compound	case	functional	remark	result
gas-phase reaction BMe2(OEt) → BMe2(OH) + C2H4	-	r²SCAN-D4//PBE0-D3(BJ)	not checked against measurements	one-step enthalpy of the transition state relative to the reactants at 298 K 244.9 kJ mol⁻¹
gas-phase protolysis Mo(CH2CHCH2)Cp(CO)2 + CH3OH → Mo(CH2CHCH2)(CH3O)(CO)2 + CpH	-	r²SCAN-D4//ωB97X-D3(BJ)	the same calculation in ωB97M-V missed its lab check on activation energies; the saddle lies below the separated products; part of the path wasn't followed, so the barrier may be higher	ΔH‡ (298 K, singlet path, vs. separated reactants) 113.8 kJ mol⁻¹
gas-phase reaction Ru(chd)(CO)2 + Si(CH3)(OSiH3)3 → Ru(Si(OSiH3)3)(CH3)(chd)(CO)2	second reactant: a molecular model of a methyl; surface modeled: a low-k organosilicate; chd: 1,3-cyclohexadiene	r²SCAN-D4//ωB97X-D3(BJ)	not checked against measurements	ΔH‡ (298 K, singlet path, vs. separated reactants) 38.1 kJ mol⁻¹
gas-phase silylation WH2Cp2 + SiH2Cl2 → WH(SiHCl2)Cp2 + H2	-	r²SCAN-D4//ωB97X-D3(BJ)	not checked against measurements	ΔH‡ (298 K, singlet path, vs. separated reactants) 128.0 kJ mol⁻¹
gas-phase reaction ZnCl(OEt) → ZnCl(OH) + C2H4	-	ωB97M(2)//PBE0-D3(BJ)	not checked against measurements	one-step enthalpy of the transition state relative to the reactants at 298 K 250.9 kJ mol⁻¹
gas-phase reaction Sc(OMe)3 → ScH(OMe)2 + HCHO	-	ωB97M-V//PBE0-D3(BJ)	not checked against measurements; the saddle lies below the separated products	one-step enthalpy of the transition state relative to the reactants at 298 K 180.2 kJ mol⁻¹; ΔG‡ (298 K, 1 bar), one step 184 kJ mol⁻¹; ΔG‡ (500 K, 1 bar), one step 185 kJ mol⁻¹; ΔG‡ (700 K, 1 bar), one step 185 kJ mol⁻¹
gas-phase reaction Al(CH2CHCH2)(CH3)2 → Al(CH2CHCH)(CH3) + CH4	-	ωB97M-V//PBE0-D3(BJ)	this method missed its lab check on main-group barriers	Eyring activation enthalpy at 298 K (single step) 208.1 kJ mol⁻¹
gas-phase reaction Al(N(CH3)2)2(CH3) → AlH(N(CH3)2)(CH3) + CH3NCH2	-	ωB97M-V//PBE0-D3(BJ)	this method missed its lab check on main-group barriers	Eyring activation enthalpy at 298 K (single step) 176.0 kJ mol⁻¹
gas-phase reaction V(NtBu)(NMe2)3 → V(NtBu)H(NMe2)2 + MeN=CH2	-	ωB97M(2)//PBE0-D3(BJ)	not checked against measurements	one-step enthalpy of the transition state relative to the reactants at 298 K 180.0 kJ mol⁻¹
the gas-phase protolysis NbCl5 + (CH3)2NNH2 → Nb(CH3N(CH3)NH)Cl4 + HCl	-	r²SCAN-D4//ωB97X-D3(BJ)	the same calculation in ωB97M-V missed its lab check on activation energies	ΔH‡ (298 K, singlet path, vs. separated reactants) -24.0 kJ mol⁻¹
gas-phase reaction MoO2Br2 + SiF(OSiH3)3 → MoO(OSi(OSiH3)3)Br2F	second reactant: a molecular model of a fluoride; surface modeled: silica	r²SCAN-D4//ωB97X-D3(BJ)	not checked against measurements; part of the path wasn't followed, so the barrier may be higher	ΔH‡ (298 K, singlet path, vs. separated reactants) 72.8 kJ mol⁻¹
gas-phase reaction GaBr3 + NH3 → GaBr2(NH2) + HBr	-	ωB97M-V	not checked against measurements; the saddle lies below the separated products; the barrier from the reactants' complex may be much higher	one-step activation enthalpy at 298 K relative to the separated reactants 50.7 kJ mol⁻¹; apparent Gibbs free energy barrier of the single step at 298 K and 1 bar, relative to infinitely separated reactants 92 kJ mol⁻¹; apparent Gibbs free energy barrier of the single step at 500 K and 1 bar, relative to infinitely separated reactants 121 kJ mol⁻¹; apparent Gibbs free energy barrier of the single step at 700 K and 1 bar, relative to infinitely separated reactants 149 kJ mol⁻¹; Eyring activation entropy of one step at 298 K and 1 bar, with separated reactants as reference -138 J/(mol K)
SiHCl₃ + TiCl₄ → SiCl₄ + TiHCl₃ (gas-phase ligand exchange)	-	PBE0-D3(BJ)//ωB97X-D3(BJ)	not checked against measurements	ΔH‡ (298 K, singlet path, vs. separated reactants) 111.8 kJ mol⁻¹
gas-phase reaction Ru(hfac)2 + H2O → Ru(OH)(hfac) + Hhfac	hfac: hexafluoroacetylacetonato	ωB97M-V//PBE0-D3(BJ)	not checked against measurements; the saddle lies below the separated products; a lower saddle may have been missed; the barrier from the reactants' complex may be much higher	one-step activation enthalpy at 298 K relative to the separated reactants 141.5 kJ mol⁻¹; apparent Gibbs free energy barrier of the single step at 298 K and 1 bar, relative to infinitely separated reactants 187 kJ mol⁻¹; apparent Gibbs free energy barrier of the single step at 500 K and 1 bar, relative to infinitely separated reactants 218 kJ mol⁻¹; apparent Gibbs free energy barrier of the single step at 700 K and 1 bar, relative to infinitely separated reactants 248 kJ mol⁻¹
gas-phase reaction Sc(NEtMe)3 + H2O → Sc(NEtMe)2(OH) + HNEtMe	-	CCSD(T)//ωB97M-V	not checked against measurements; the saddle lies below the separated products; the reactants first form a complex; the barrier from the reactants' complex may be much higher	one-step activation enthalpy at 298 K relative to the separated reactants -90.2 kJ mol⁻¹
gas-phase reaction GeH3(iPr) → GeH4 + propene	-	r²SCAN-D4//ωB97M-V	not checked against measurements	one-step enthalpy of the transition state relative to the reactants at 298 K 378.8 kJ mol⁻¹
gas-phase reaction AsH2Br → AsH + HBr	-	PBE0-D3(BJ)//ωB97M-V	not checked against measurements; the products need a change of spin	one-step enthalpy of the transition state relative to the reactants at 298 K 219.7 kJ mol⁻¹
the gas-phase reaction WF6 + NH3 → WF5(NH2) + HF	-	r²SCAN-D4//PBE0-D3(BJ)	not checked against measurements; the barrier from the reactants' complex may be much higher	one-step activation enthalpy at 298 K relative to the separated reactants 84.1 kJ mol⁻¹
TaBr₅ + SiH₂Cl₂ → TaBr₄Cl + SiH₂BrCl (gas-phase ligand exchange)	-	ωB97M-V//ωB97X-D3(BJ)	not checked against measurements	ΔH‡ (298 K, singlet path, vs. separated reactants) 62.8 kJ mol⁻¹
the gas-phase reaction BMe2(vinyl) → BHMe2 + C2H2	-	CCSD(T)//PBE0-D3(BJ)	not checked against measurements	one-step enthalpy of the transition state relative to the reactants at 298 K 218.5 kJ mol⁻¹
gas-phase reaction SiFI3 → SiFI + I2	-	r²SCAN-D4//PBE0-D3(BJ)	the same calculation in ωB97M-V missed its lab check on main-group barriers; the saddle lies below the separated products	Eyring activation enthalpy at 298 K (single step) 284.9 kJ mol⁻¹
gas-phase reaction Al(Me-amd)(CH3)2 → Al(CH3NC(CH2)NCH3)(CH3) + CH4	Me-amd: N,N'-dimethylacetamidinate	PBE0-D3(BJ)	the same calculation in ωB97M-V missed its lab check on main-group barriers	Eyring activation enthalpy at 298 K (single step) 239.6 kJ mol⁻¹; ΔS‡ at 298 K and 1 bar for one step -44 J/(mol K)
gas-phase reaction SiH3(NsBu2) + H2O → SiH3(OH) + HNsBu2	-	ωB97M-V//PBE0-D3(BJ)	not checked against measurements; the barrier from the reactants' complex may be much higher	one-step activation enthalpy at 298 K relative to the separated reactants 67.4 kJ mol⁻¹; apparent Gibbs free energy barrier of the single step at 298 K and 1 bar, relative to infinitely separated reactants 120 kJ mol⁻¹; apparent Gibbs free energy barrier of the single step at 500 K and 1 bar, relative to infinitely separated reactants 154 kJ mol⁻¹; apparent Gibbs free energy barrier of the single step at 700 K and 1 bar, relative to infinitely separated reactants 189 kJ mol⁻¹
gas-phase silylation reaction SiHCl₃ + Si₂H₆ → SiH₃SiCl₃ + SiH₄	-	PW6B95-D3(BJ)//ωB97X-D3(BJ)	not checked against measurements	ΔH‡ (298 K, singlet path, vs. separated reactants) 237.3 kJ mol⁻¹